{"compound": "HfO2 with the monoclinic P21/c structure, Sc acceptors on 12.5% of the cation sublattice, O-site vacancies (3.12%) providing charge compensation", "system": "-2% biaxial strain relative to the polar phase's (001) plane, lowest-energy orientation for this phase, one Hf28Sc4O62 SQS cell", "method": "LDA", "remark": "not checked against measurements", "shortest lattice parameter of the pseudocubic cell [Å]": 4.887, "intermediate pseudocubic lattice constant [Å]": 5.051, "longest pseudocubic axis [Å]": 5.305}